Calculated properties

At the r²SCAN level, Al4NPSb2 (R3m) (at 0.5 GPa) shows a change in volume of -0.698 %.